Within r²SCAN+rVV10, the (01-12) surface of Ag3BO3 (R-3c) is found to have an ionization potential of 5.4 eV.
Within hybrid DFT (HSE06), Rh2UO6 (P42/mnm, #136) is found to have a calculated least direct gap of 2.19 eV and a calculated band gap with spin-orbit coupling of 1.95 eV.
Within DFT (r2SCAN), Sc6O5 (C2/m, #12) is found to have a bulk modulus of 166 GPa.
Within r²SCAN with independent particles and HSE06's gap, at 532 nm, ordered Hf0.875Zr0.125O2 (P1, #1) (gap: HSE06, wavelength: 532, thickness: 500) is found to have a refractive index at 532 nm, if that lies below the direct gap of 2.14 and a birefringence at 532 nm, if that lies below the direct gap of 0.055.
Within r²SCAN with the coupling to phonons, Sr8AgN4 (R-3m, #166) is found to have a Sommerfeld coefficient γ in r2SCAN, with any correction for spin-orbit coupling of 6.91 mJ/(mol K²).
Pt2NiGe (P4/mmm, #123) was studied in DFT (r2SCAN), where its bulk modulus equals 223 GPa.
Within Ziman's formula (on r²SCAN's electron-phonon coupling, with PBEsol's spin-orbit correction), Sc2TaC2 (P-3m1, #164) (spin-orbit: if heavy) is found to have a rise of the phonon-limited resistivity with temperature at 300 K in r2SCAN, with any correction for spin-orbit coupling of 0.458 % per K.
The (102) surface of MgNiAs2O7 (P21/c) was studied in r²SCAN+U, where its surface energy equals 0.9 J/m2.
Within DFT (r2SCAN), ordered Cd0.5Zn0.5SiP2 (I-4, #82) is found to have a formation energy of -0.3 eV/atom.
Ba3Ti3O6(BO3)2 (P-62m) was studied in DD-RSH-CAM with spin-orbit coupling, where its calculated excess of the least direct gap over the band gap by DD-RSH-CAM equals 0.51 eV.
Within DFT (r2SCAN), Zr3Mn4Ge4 (Immm, #71) is found to have a largest atomic moment of 3.29 μB, a magnetisation of 0.00 T, a size of the spin polarisation at Fermi level of 0.00 % and a lead of parallel spins over the best other order of -79 meV per magnetic atom.
Within DFT (r2SCAN), Hf5C4N (Immm, #71) is found to have a bulk modulus of 253 GPa.
Ta2Mo (I4/mmm, #139) was studied in the bands' velocities (r²SCAN, with PBEsol's spin-orbit correction), where its plasma energy in r2SCAN, with any correction for spin-orbit coupling equals 6.43 eV.
AgZnGaTe3 (I-42d) (temperature: 300) was studied in r²SCAN+rVV10, where its lattice thermal conductivity in its best direction at 300 K by the Boltzmann equation in r2SCAN equals 2.44 W/(m K), its mean lattice thermal conductivity with one isotope of each element at 300 K by the Boltzmann equation in r2SCAN equals 2.30 W/(m K), its share of the heat-carrying phonons' scattering that is by four-phonon collisions at 300 K by the Boltzmann equation in r2SCAN equals 21.0 %, its free path beyond which half of the heat is carried at 300 K by the Boltzmann equation in r2SCAN equals 106.4 nm, its lattice thermal conductivity along a at 300 K by the Boltzmann equation in r2SCAN equals 2.44 W/(m K) and its lattice thermal conductivity along b at 300 K by the Boltzmann equation in r2SCAN equals 2.44 W/(m K).
Sc2BiSe (R-3m, #166) was studied in vdW-DF-cx, where its formation energy equals -1.2 eV/atom.
Within Boltzmann equation in the hybrid HSE06, AlMoO3 (P21/m, #11) (temperature: 300) is found to have a mean width of the phonons, as a share of their frequency, at 300 K by the Boltzmann equation in HSE06 of 0.88 % and a share of the lattice thermal conductivity that is tunnelling between modes at 300 K by the Boltzmann equation in HSE06 of 1.08 %.
Mg2NbN3 (P21/c, #14) was studied in DFT (r2SCAN), where its volume equals 11 Å³/atom.
Within optB86b-vdW, SrIn2 (P63/mmc, #194) is found to have a formation energy of -0.5 eV/atom.
Within DFT (r2SCAN), La3AlC3 (Pmma, #51) is found to have a mean ε2 of the transitions between bands from 800 to 2500 nm of 18.3, a mean absorption of a small sphere in water from 700 to 1350 nm of 7.6 μm² per μm³ and a mean absorption of a small sphere in water from 400 to 700 nm of 23.0 μm² per μm³.
K2SnSe3 (P-1, #2) was studied in r²SCAN+rVV10, where its volume equals 33 Å³/atom.
Within hybrid DFT (HSE06), ordered In0.25Ga0.75N (Pmn21, #31) is found to have a magnetic moment of 0.0 μB/atom.
Within DFT (r2SCAN), the (210) surface of ordered MgGeAs1.5P0.5 (C2, #5) is found to have a surface energy of 0.7 J/m2.
Within DFT (r2SCAN), Zn2As2O7 (C2/m, #12) is found to have a density of 4.98 g/cm³, an energy above competing phases of 14 meV/atom and a cohesive energy of 4.03 eV/atom.
SnGeO4 (Cmmm) was studied in hybrid DFT (HSE06), where its calculated least direct gap equals 3.05 eV.
Sr3Fe2O5 (Immm, #71) was studied in Boltzmann equation in r²SCAN+U, where its share of the lattice thermal conductivity that is tunnelling between modes at 300 K by the Boltzmann equation in r2SCAN+U equals 8.93 % and its mean width of the phonons, as a share of their frequency, at 300 K by the Boltzmann equation in r2SCAN+U equals 2.96 %.
Within DFT (r2SCAN), Ag7Au2 (P-31m, #162) is found to have a magnetic moment of 0.0 μB/atom.
Within rev-vdW-DF2, rhombohedral Sb2Te3 is found to have a formation energy of -0.1 eV/atom. In the lab, Sb2Te3 (R-3m) shows a formation enthalpy of -56.5 kJ/mol, or -0.117 eV/atom (rhombohedral, 298 K).
The (01-13) surface of Ti2Nb3Mo4 (P-3m1, #164) was studied in r²SCAN+rVV10, where its surface energy equals 3.0 J/m2.
Zr2CuSi4 (Cmcm, #63) was studied in r²SCAN+rVV10, where its density equals 5.35 g/cm³, its energy above competing phases equals 6 meV/atom, its cohesive energy equals 5.66 eV/atom and its states at Fermi level equals 0.27 per eV per atom.
The (110) surface of YVB4 (Pbam, #55) was studied in DFT (r2SCAN), where its surface energy equals 2.8 J/m2.
Within DFT (r2SCAN), W2AlB2 (Cmmm, #65) is found to have a density of 12.48 g/cm³, an energy above competing phases of 50 meV/atom, a cohesive energy of 6.68 eV/atom and a states at Fermi level of 0.31 per eV per atom.
Li8Mg (I4/mmm) was studied in DFT (r2SCAN), where its resistivity at 300 K of a square wire 8 nm wide in r2SCAN, with any correction for spin-orbit coupling equals 21.8 μΩ cm, its Drude lifetime of the electrons at 300 K equals 10.9 fs, its phonon-limited resistivity at 77 K by Ziman's formula in r2SCAN, with any correction for spin-orbit coupling equals 1.62 μΩ cm, its plasma energy in r2SCAN equals 6.02 eV, its rise of the phonon-limited resistivity with temperature at 300 K in r2SCAN, with any correction for spin-orbit coupling equals 0.378 % per K and its ratio of the highest to the lowest resistivity by direction in r2SCAN, with any correction for spin-orbit coupling equals 1.01.